DFT results

O2 interstitial in melt-quenched amorphous InGaZnO4 (quench rate: 3 K/ps), at the edge of a void, where it stays an S = 1 O2 molecule at net charge 0, neither O attached to a metal atom by HISS (remark: a learned potential made the glass; not checked against measurements, and a related check on crystals missed; one site in one model) -> effective correlation energy U 0.18 eV
a Ga vacancy near the interface of Al2O3 on GaN(0001), 6.1 Å into the GaN from interface 1, the Ga face, (0001), of GaN against Al2O3, at a site bonded to 4 N by TASK (remark: one site in one model; the defect moves or rebonds away from this site; a broken-symmetry spin state; the same calculation in HSE06 missed its lab check) -> defect effective U parameter centered on charge state +2 -0.65 eV, defect effective U parameter centered on charge state +1 0.16 eV